Calculated properties

## Bi1 Na2 O6 Sb1 (R3), ε_biax = +0.5% in the (0001) plane
r2SCAN results
calculated band gap: 2.07 eV

## ordered GaTe0.5Se0.5 (P6_3mc)
r2SCAN+rVV10 results
heat of formation: -0.51 eV atom⁻¹